Calculated properties

When AuLi4 in I4/m is calculated with BEEF-vdW, the DOS within ~0.2 eV of E_F is 0.367 states/eV per atom. We ran DFT-PBEsol on Pd3Ag2Bi in Cmmm and found that its DOS within ~0.2 eV of E_F is 0.365 states/eV per atom.